GeSb₂Se₄ (space group R3m), sheet, 1 layer; rev-vdW-DF2 (remark: doubtful); conduction band minimum below the vacuum level: 5.0 eV